First-principles data

compound	case	theory	remark	adsorption energy for molecular (undissociated) adsorption, negative if favourable [eV]
a-SiO2 with an OH site density of 4.1 sites/nm²	tricarbonyl(trimethylenemethane)ruthenium adsorbed on a full inhibitor layer of phenylphosphonic acid (bound by PhPO3H2 + OH* → PC6H6O3* + H2O; 3.4 per nm²), less one molecule per cell,, 1.45 nm² cell	HSE06-D3(BJ)//r2SCAN+rVV10	not checked against measurements; one patch of a glass that a learned potential made; the slab has a lower form	-0.87
bare amorphous HfO2	tricarbonyl(trimethylenemethane)ruthenium adsorbed on a full inhibitor layer of aniline (bound by aniline → C6H6N* + H*; 1.7 per nm²), less one molecule per cell,, 1.19 nm² cell	optB88-vdW//r2SCAN+rVV10	not checked against measurements; one patch of a glass that a learned potential made; the reference layer relaxed to a lower form	-1.11
pristine (100) surface of TiN	Mo(CO)6 adsorbed on a full inhibitor layer of HCOOH (bound by HCOOH → CHO2* + ½ H2; 5.6 per nm²), less one molecule per cell,, 1.78 nm² cell	rev-vdW-DF2//r2SCAN+rVV10	not checked against measurements; its electronic state is in doubt	-0.71
bare W(110)	(tert-butylimido)tris(dimethylamido)tantalum adsorbed on a full inhibitor layer of aniline (bound by aniline → C6H6N* + ½ H2; 2.7 per nm²), 1.48 nm² cell	optB88-vdW//r2SCAN+rVV10	not checked against measurements	-1.18